Computed values

Q: What does DFT-PBE give for CaCuV4O12 (P-1) (-1.5% biaxial strain in the (001) plane) (remark: doubtful)?
A: The harmonic mean of the directional hole effective masses is 3.917 m₀.

Task: estimate the DFT-PBEsol result for Pt2AuAg (P2/m) (+1.5% biaxial strain in the (001) plane).
Answer: volume per atom 16 Å3/atom